First-principles data

CaFeOTe (space group Cmcm) by DFT (r2SCAN) → formation energy -1.66 eV/atom
SrCd2YTe4 (space group Imma), ordered Imma structure with 46% unlike-atom pairs by DFT (r2SCAN) → formation energy -1.07 eV/atom
CaIn2CdCl6 (space group R3) by DFT (LDA) (remark: doubtful: it includes the strain energy of another functional's geometry) → formation energy -1.46 eV/atom
Zr2Ta3Cr (space group R-3m) by DFT (LDA) (remark: doubtful: it includes the strain energy of another functional's geometry) → formation energy 0.06 eV/atom
Ca4MgIn3 (space group R-3m) by rev-vdW-DF2 → formation energy -0.44 eV/atom
SrTiO3 (space group I4/m) by MACE-MPA-0 (machine-learned potential) → formation energy -3.16 eV/atom [experiment: SrTiO3 (Pm-3m): formation enthalpy -1672.4 kJ/mol, or -3.4666 eV/atom (298 K)]
Ba2TiNbO6 (space group P4/mmm) by N12 → formation energy -2.97 eV/atom
NiAgPd2In2 (space group P3m1) by PET-OMat-S (machine-learned potential) → formation energy -0.29 eV/atom
Sc3Ni4Zn2 (space group C2/m) by hybrid DFT (HSE06) → formation energy -0.43 eV/atom
CoFe (space group P-3m1) by DFT-PBEsol (remark: not the ground state) → formation energy 0.04 eV/atom
Bi4Se3 (space group C2/m) by PET-OMat-S (machine-learned potential) → formation energy -0.24 eV/atom
Mg6LaSc (space group P4/mmm) by hybrid DFT (HSE06) (remark: doubtful: it includes the strain energy of another functional's geometry) → formation energy -0.09 eV/atom
Co5Si (space group P-62m) by PET-OMat-S (machine-learned potential) → formation energy -0.18 eV/atom
Nb4Se3S5 (space group Cm), ordered Cm structure with 50% unlike-atom pairs by rVV10 → formation energy -1.00 eV/atom
CO2 (space group C2/m) by DFT-PBEsol → formation energy -0.89 eV/atom
Fe5Pd (space group P-3m1) by DFT-PBEsol → formation energy 0.16 eV/atom
Ti5Au (space group C2/m) by PET-MAD-S 1.6 (machine-learned potential) (remark: doubtful: it relaxed to a cell whose proportions differ from the given one's by over 8%) → formation energy -0.17 eV/atom
Ti3MoCo2Si3 (space group Amm2) by mBEEF (remark: doubtful: it includes the strain energy of another functional's geometry) → formation energy -0.68 eV/atom
TaAg2Al2Ge (space group I4/mmm) by DFT-PBEsol → formation energy -0.03 eV/atom
TaCoIr (space group P6_3/mmc) by DFT-PBEsol → formation energy -0.48 eV/atom
AuCuHgSnTe4 (space group I-4) by DFT (r2SCAN) → formation energy -0.16 eV/atom
BaPbCu2Se2F2 (space group P4mm) by SevenNet-l3i5 (machine-learned potential) → formation energy -1.54 eV/atom
VMnGaC (space group P6_3mc) by DFT (LDA) → formation energy -0.36 eV/atom
Ag2CuSiSe4 (space group I-42m) by vdW-DF-cx → formation energy -0.15 eV/atom